Computed values

r²SCAN predicts that the (0001) Si5O(PO4)6 surface (R-3, rhombohedral) (remark: may be polar) has a surface energy of 1.56 J/m^2.

r²SCAN gives the (104) YMn2Ge2 surface (I4/mmm, tetragonal) a surface energy of 1.18 J/m^2.

r²SCAN gives the (211) UNi4Pt surface (F-43m, cubic) a surface energy of 2.27 J/m^2.

r2SCAN+rVV10 predicts that the (4-3-11) Zr3Pd4 surface (R-3, rhombohedral) has a surface energy of 2.00 J/m^2.

r²SCAN predicts that the (131) SrLu2O4 surface (Cmcm, orthorhombic) has a surface energy of 1.19 J/m^2.

r2SCAN+rVV10 gives the (21-30) surface of K6CdO4 (P63mc) a surface energy of 0.45 J/m^2.

r2SCAN+rVV10 predicts that the (0001) Y2CI2 surface (P-3m1, trigonal) has a surface energy of 0.13 J/m^2.

r²SCAN predicts that the (112) NbNiSi surface (Pnma, orthorhombic) (treated as non-magnetic) has a surface energy of 2.46 J/m^2.

r²SCAN gives the (110) Sm3WO7 surface (C2221, orthorhombic) a surface energy of 1.06 J/m^2.

r²SCAN gives the (013) HfTiRe surface (Imma, orthorhombic) a surface energy of 2.61 J/m^2.

r²SCAN gives the (11-24) surface of SrAuAs (P63/mmc) a surface energy of 0.70 J/m^2.

r²SCAN predicts that the (210) NaSrSb surface (Pnma, orthorhombic) has a surface energy of 0.52 J/m^2.

LDA gives the (221) AuCu3-type YIn3 surface a surface energy of 1.03 J/m^2.

r²SCAN gives the (101) surface of BiCuW2O8 (P-1) a surface energy of 0.40 J/m^2.

r²SCAN predicts that the (111) surface of Cu7Ag (Pmmm) has a surface energy of 1.48 J/m^2.

r²SCAN predicts that the (110) AcGe2 surface (I41/amd, tetragonal) has a surface energy of 0.67 J/m^2.

r²SCAN gives the (30-31) surface of GdAl3 (P63/mmc) a surface energy of 1.30 J/m^2.

r²SCAN predicts that the (101) LaNiSi2 surface (Cmcm, orthorhombic) (treated as non-magnetic) has a surface energy of 1.39 J/m^2.

r2SCAN+rVV10 predicts that the (20-1) N2SeS2O2 surface (C2/c, monoclinic) has a surface energy of 0.19 J/m^2.

r²SCAN gives the (010) surface of Ca2Rh3Si5 (C2/c) a surface energy of 1.29 J/m^2.

r²SCAN predicts that the (10-14) SmGeO surface (R-3m, rhombohedral) has a surface energy of 0.85 J/m^2.

r²SCAN gives the (11-24) CaCuSb surface (P63/mmc, hexagonal) a surface energy of 0.79 J/m^2.

r²SCAN gives the (0001) KZnAs surface (P63/mmc, hexagonal) (remark: may be polar) a surface energy of 0.85 J/m^2.

r2SCAN+rVV10 predicts that the (221) surface of TiIr (Pm-3m) has a surface energy of 2.00 J/m^2.